{"formula": "gas-phase reaction WHCl3 → WCl2 + HCl", "xc": "transition-state theory on CCSD(T)//PBE0-D3(BJ)", "remark": "not checked against measurements; the products need a change of spin", "log10 of the first-order rate coefficient at the high-pressure limit, in s⁻¹, at 200 °C": -18.9, "log10 of the first-order rate coefficient at the high-pressure limit, in s⁻¹, at 300 °C": -13.1, "log10 of the first-order rate coefficient at the high-pressure limit, in s⁻¹, at 400 °C": -9.0}
{"formula": "gas-phase reaction AlH2Br → AlH + HBr", "xc": "transition-state theory on PBE0-D3(BJ)", "remark": "not checked against measurements; the saddle lies below the separated products", "log10 of the first-order rate coefficient at the high-pressure limit, in s⁻¹, at 200 °C": -15.3, "log10 of the first-order rate coefficient at the high-pressure limit, in s⁻¹, at 300 °C": -10.2, "log10 of the first-order rate coefficient at the high-pressure limit, in s⁻¹, at 400 °C": -6.6}
{"formula": "gas-phase reaction Si(nPr)(OMe)3 → SiH(OMe)3 + propene", "xc": "transition-state theory on PBE0-D3(BJ)", "remark": "not checked against measurements", "log10 of the first-order rate coefficient at the high-pressure limit, in s⁻¹, at 200 °C": -22.7, "log10 of the first-order rate coefficient at the high-pressure limit, in s⁻¹, at 300 °C": -16.5, "log10 of the first-order rate coefficient at the high-pressure limit, in s⁻¹, at 400 °C": -12.1}
{"formula": "gas-phase reaction SbH2(NCO) → SbH + HNCO", "xc": "transition-state theory on PBE0-D3(BJ)", "remark": "not checked against measurements; the products need a change of spin", "log10 of the first-order rate coefficient at the high-pressure limit, in s⁻¹, at 200 °C": -8.0, "log10 of the first-order rate coefficient at the high-pressure limit, in s⁻¹, at 300 °C": -4.2, "log10 of the first-order rate coefficient at the high-pressure limit, in s⁻¹, at 400 °C": -1.5}
{"formula": "gas-phase reaction BiH2(OtBu) → BiH + tBuOH", "xc": "transition-state theory on ωB97M-V//PBE0-D3(BJ)", "remark": "not checked against measurements; the products need a change of spin", "log10 of the first-order rate coefficient at the high-pressure limit, in s⁻¹, at 200 °C": -3.6, "log10 of the first-order rate coefficient at the high-pressure limit, in s⁻¹, at 300 °C": -0.7, "log10 of the first-order rate coefficient at the high-pressure limit, in s⁻¹, at 400 °C": 1.4}
{"formula": "gas-phase reaction PH2(hmds) → PH + SiMe3(NHSiMe3)", "case": "hmds: bis(trimethylsilyl)amido", "xc": "transition-state theory on ωB97M(2)//PBE0-D3(BJ)", "remark": "not checked against measurements; the products need a change of spin", "log10 of the first-order rate coefficient at the high-pressure limit, in s⁻¹, at 200 °C": -11.9, "log10 of the first-order rate coefficient at the high-pressure limit, in s⁻¹, at 300 °C": -7.5, "log10 of the first-order rate coefficient at the high-pressure limit, in s⁻¹, at 400 °C": -4.3}
{"formula": "gas-phase reaction HfCl3(NiPr2) → HfCl3(NHiPr) + propene", "xc": "transition-state theory on PBE0-D3(BJ)", "remark": "not checked against measurements", "log10 of the first-order rate coefficient at the high-pressure limit, in s⁻¹, at 200 °C": -16.2, "log10 of the first-order rate coefficient at the high-pressure limit, in s⁻¹, at 300 °C": -10.9, "log10 of the first-order rate coefficient at the high-pressure limit, in s⁻¹, at 400 °C": -7.1}
{"formula": "gas-phase reaction SiEt(OMe)3 → SiH(OMe)3 + C2H4", "xc": "transition-state theory on PBE0-D3(BJ)", "remark": "not checked against measurements", "log10 of the first-order rate coefficient at the high-pressure limit, in s⁻¹, at 200 °C": -25.4, "log10 of the first-order rate coefficient at the high-pressure limit, in s⁻¹, at 300 °C": -18.8, "log10 of the first-order rate coefficient at the high-pressure limit, in s⁻¹, at 400 °C": -14.1}
{"formula": "the gas-phase reaction AlCl2(OEt) → AlCl2(OH) + C2H4", "xc": "transition-state theory on ωB97M(2)//PBE0-D3(BJ)", "remark": "not checked against measurements", "log10 of the first-order rate coefficient at the high-pressure limit, in s⁻¹, at 200 °C": -15.7, "log10 of the first-order rate coefficient at the high-pressure limit, in s⁻¹, at 300 °C": -10.7, "log10 of the first-order rate coefficient at the high-pressure limit, in s⁻¹, at 400 °C": -7.1}
{"formula": "gas-phase reaction GeCl3(NiPr2) → GeCl3(NHiPr) + propene", "xc": "transition-state theory on CCSD(T)//PBE0-D3(BJ)", "remark": "not checked against measurements", "log10 of the first-order rate coefficient at the high-pressure limit, in s⁻¹, at 200 °C": -17.3, "log10 of the first-order rate coefficient at the high-pressure limit, in s⁻¹, at 300 °C": -11.8, "log10 of the first-order rate coefficient at the high-pressure limit, in s⁻¹, at 400 °C": -8.0}
{"formula": "gas-phase reaction InMe2(NHtBu) → InMe2(NH2) + Me2C=CH2", "xc": "transition-state theory on ωB97M-V//PBE0-D3(BJ)", "remark": "not checked against measurements", "log10 of the first-order rate coefficient at the high-pressure limit, in s⁻¹, at 200 °C": -16.5, "log10 of the first-order rate coefficient at the high-pressure limit, in s⁻¹, at 300 °C": -11.3, "log10 of the first-order rate coefficient at the high-pressure limit, in s⁻¹, at 400 °C": -7.6}
{"formula": "gas-phase reaction BiH2(NEt2) → BiH3 + EtN=CHMe", "xc": "transition-state theory on ωB97M(2)//PBE0-D3(BJ)", "remark": "not checked against measurements", "log10 of the first-order rate coefficient at the high-pressure limit, in s⁻¹, at 200 °C": -14.6, "log10 of the first-order rate coefficient at the high-pressure limit, in s⁻¹, at 300 °C": -9.7, "log10 of the first-order rate coefficient at the high-pressure limit, in s⁻¹, at 400 °C": -6.2}
{"formula": "the gas-phase reaction GeH3(OiPr) → GeH3(OH) + propene", "xc": "transition-state theory on ωB97M(2)//PBE0-D3(BJ)", "remark": "not checked against measurements", "log10 of the first-order rate coefficient at the high-pressure limit, in s⁻¹, at 200 °C": -14.9, "log10 of the first-order rate coefficient at the high-pressure limit, in s⁻¹, at 300 °C": -9.9, "log10 of the first-order rate coefficient at the high-pressure limit, in s⁻¹, at 400 °C": -6.4}
{"formula": "gas-phase reaction GaH2(NHMe) → GaH + MeNH2", "xc": "transition-state theory on PBE0-D3(BJ)", "remark": "not checked against measurements", "log10 of the first-order rate coefficient at the high-pressure limit, in s⁻¹, at 200 °C": -14.1, "log10 of the first-order rate coefficient at the high-pressure limit, in s⁻¹, at 300 °C": -9.3, "log10 of the first-order rate coefficient at the high-pressure limit, in s⁻¹, at 400 °C": -5.9}
{"formula": "gas-phase reaction PH2(NEt2) → PH2(NHEt) + C2H4", "xc": "transition-state theory on PBE0-D3(BJ)", "remark": "not checked against measurements", "log10 of the first-order rate coefficient at the high-pressure limit, in s⁻¹, at 200 °C": -17.7, "log10 of the first-order rate coefficient at the high-pressure limit, in s⁻¹, at 300 °C": -12.3, "log10 of the first-order rate coefficient at the high-pressure limit, in s⁻¹, at 400 °C": -8.4}
{"formula": "gas-phase reaction Ti(NMe2)3(O2CH) → TiH(NMe2)3 + CO2", "xc": "transition-state theory on r²SCAN-D4//PBE0-D3(BJ)", "remark": "not checked against measurements", "log10 of the first-order rate coefficient at the high-pressure limit, in s⁻¹, at 200 °C": -5.3, "log10 of the first-order rate coefficient at the high-pressure limit, in s⁻¹, at 300 °C": -2.0, "log10 of the first-order rate coefficient at the high-pressure limit, in s⁻¹, at 400 °C": 0.3}
{"formula": "gas-phase reaction Ga(OEt)3 → GaH(OEt)2 + MeCHO", "xc": "transition-state theory on CCSD(T)//PBE0-D3(BJ)", "remark": "not checked against measurements", "log10 of the first-order rate coefficient at the high-pressure limit, in s⁻¹, at 200 °C": -3.9, "log10 of the first-order rate coefficient at the high-pressure limit, in s⁻¹, at 300 °C": -0.8, "log10 of the first-order rate coefficient at the high-pressure limit, in s⁻¹, at 400 °C": 1.4}
{"formula": "the gas-phase reaction AlH2(OMe) → AlH3 + HCHO", "xc": "transition-state theory on PBE0-D3(BJ)", "remark": "not checked against measurements; the saddle lies below the separated products", "log10 of the first-order rate coefficient at the high-pressure limit, in s⁻¹, at 200 °C": -8.5, "log10 of the first-order rate coefficient at the high-pressure limit, in s⁻¹, at 300 °C": -4.1, "log10 of the first-order rate coefficient at the high-pressure limit, in s⁻¹, at 400 °C": -1.2}
{"formula": "gas-phase reaction Sb(OiPr)3 → Sb(OH)(OiPr)2 + propene", "xc": "transition-state theory on ωB97M(2)//PBE0-D3(BJ)", "remark": "not checked against measurements", "log10 of the first-order rate coefficient at the high-pressure limit, in s⁻¹, at 200 °C": -13.5, "log10 of the first-order rate coefficient at the high-pressure limit, in s⁻¹, at 300 °C": -8.8, "log10 of the first-order rate coefficient at the high-pressure limit, in s⁻¹, at 400 °C": -5.4}
{"formula": "gas-phase reaction Ge(nPr)4 → GeH(nPr)3 + propene", "xc": "transition-state theory on ωB97M(2)//PBE0-D3(BJ)", "remark": "not checked against measurements", "log10 of the first-order rate coefficient at the high-pressure limit, in s⁻¹, at 200 °C": -26.9, "log10 of the first-order rate coefficient at the high-pressure limit, in s⁻¹, at 300 °C": -19.7, "log10 of the first-order rate coefficient at the high-pressure limit, in s⁻¹, at 400 °C": -14.6}
{"formula": "the gas-phase reaction NiHBr → Ni + HBr", "xc": "transition-state theory on ωB97M(2)//PBE0-D3(BJ)", "remark": "not checked against measurements; the saddle lies below the separated products; a ground state's spin is unsure; the program warned about an electronic state", "log10 of the first-order rate coefficient at the high-pressure limit, in s⁻¹, at 200 °C": -7.2, "log10 of the first-order rate coefficient at the high-pressure limit, in s⁻¹, at 300 °C": -3.3, "log10 of the first-order rate coefficient at the high-pressure limit, in s⁻¹, at 400 °C": -0.7}
{"formula": "gas-phase reaction Ge(OMe)2 → GeH(OMe) + HCHO", "xc": "transition-state theory on r²SCAN-D4//PBE0-D3(BJ)", "remark": "not checked against measurements; the saddle lies below the separated products", "log10 of the first-order rate coefficient at the high-pressure limit, in s⁻¹, at 200 °C": -5.5, "log10 of the first-order rate coefficient at the high-pressure limit, in s⁻¹, at 300 °C": -2.2, "log10 of the first-order rate coefficient at the high-pressure limit, in s⁻¹, at 400 °C": 0.2}
{"formula": "the gas-phase reaction P(iPr)3 → PH(iPr)2 + propene", "xc": "transition-state theory on r²SCAN-D4//PBE0-D3(BJ)", "remark": "not checked against measurements", "log10 of the first-order rate coefficient at the high-pressure limit, in s⁻¹, at 200 °C": -16.8, "log10 of the first-order rate coefficient at the high-pressure limit, in s⁻¹, at 300 °C": -11.5, "log10 of the first-order rate coefficient at the high-pressure limit, in s⁻¹, at 400 °C": -7.7}
{"formula": "gas-phase reaction ZnMe(StBu) → ZnMe(SH) + Me2C=CH2", "xc": "transition-state theory on ωB97M(2)//PBE0-D3(BJ)", "remark": "not checked against measurements", "log10 of the first-order rate coefficient at the high-pressure limit, in s⁻¹, at 200 °C": -12.6, "log10 of the first-order rate coefficient at the high-pressure limit, in s⁻¹, at 300 °C": -7.9, "log10 of the first-order rate coefficient at the high-pressure limit, in s⁻¹, at 400 °C": -4.5}